## first transition state in the aqueous cleavage of the Si-Si bond of SiH2(OH)-SiH(SiH3)2 (a cluster model of silicon) by water, 3 further explicit waters, in pure water, direct path with no adduct; at this point: Si-O forms, Si-Si breaks and H transfer
B3LYP-D4/C-PCM results
Si-Si distance (bond to the leaving group): 2.927 Å
magnitude of the imaginary frequency: 66 cm-1
Si-O distance (forming bond): 1.728 Å
angle between the forming bond and the bond to the leaving group: 168 degrees

## the first transition state in the aqueous oxidation of the Si-Si bond of Si(OH)F2-SiH3 (a cluster model of silicon) by H2O2, 3 further explicit waters, etchant at 1 mol/L, multistep oxidation; at this point: Si-O forms and H transfer
B3LYP-D4/C-PCM results
Si-Si distance (bond to the leaving group): 2.350 Å
magnitude of the imaginary frequency: 330 cm-1
Si-O distance (forming bond): 1.899 Å
angle between the forming bond and the bond to the leaving group: 90 degrees

## intermediate in the aqueous oxidation of the Si-Si bond of SiH2(OH)-Si(SiH3)3 (a cluster model of silicon) by peracetic acid, 3 further explicit waters, etchant at 1 mol/L, multistep oxidation; at this point: adduct
B3LYP-D4/C-PCM results
Si-Si distance (bond to the leaving group): 2.385 Å

## second intermediate in the aqueous cleavage of the Si-Si bond of Si(SiH3)(NH2)(OH)-SiH3 (a cluster model of silicon with nitrogen) by OH⁻, 3 further explicit waters, etchant at 1 mol/L, associative path; at this point: with the bond broken and a new group on the center
B3LYP-D4/C-PCM results
Si-Si distance (bond to the leaving group): 4.170 Å